## third transition state in the aqueous cleavage of the B-N bond of B(OH)2-NHBH2 (a cluster model of boron nitride) by water, 3 further explicit waters, in pure water, associative path; at this point: B-N breaks
B3LYP-D4/C-PCM results
B–N(leaving group) distance: 1.876 Å
modulus of the imaginary frequency ωi: 215 1/cm